Calculated properties

At the r2SCAN meta-GGA level, orthorhombic Mg$_{5}$Zn$_{6}$ [Cmmm, orthorhombic] shows a G of 37 GPa and an elastic modulus of 93 GPa. At the r2SCAN meta-GGA level, tetragonal SrZnAsF [P4/nmm, tetragonal] shows a volumetric mass density of 5.35 g cm⁻³, an energy above the convex hull of competing phases of -18 meV/atom and a cohesive energy of the solid of 3.87 eV/atom. According to r2SCAN meta-GGA, monoclinic MgBe$_{2}$Te$_{3}$ [Cc, monoclinic] has an aa component of the lattice thermal conductivity tensor at room temperature (BTE with r2SCAN force constants) of 15.81 W m⁻¹ K⁻¹, a r2SCAN lattice thermal conductivity κ$_{L}$ in the b direction at room temperature from the phonon Boltzmann equation of 14.65 W m⁻¹ K⁻¹, a lattice thermal conductivity along [001] at room temperature obtained by solving the BTE with r2SCAN force constants of 15.47 W m⁻¹ K⁻¹, a phonon mean free path at which the normalized cumulative κ$_{L}$ reaches 0.5 (BTE with r2SCAN, T = 300 K) of 132.4 nm, an isotope-pure κ$_{ph}$ at room temperature, averaged over directions (BTE, r2SCAN) of 17.28 W m⁻¹ K⁻¹ and a four-phonon contribution to the total scattering rate of heat-carrying phonons at room temperature (BTE, r2SCAN) of 9.0 %. According to G0W0 from r2SCAN (with r2SCAN's spin-orbit coupling added), orthorhombic NaScHfO$_{4}$ [Pmc2$_{1}$, orthorhombic] has a calculated direct QP gap (G₀W₀+SOC) of 6.65 eV and a calculated difference between the direct and fundamental band gaps (G0W0+SOC) of 0.00 eV.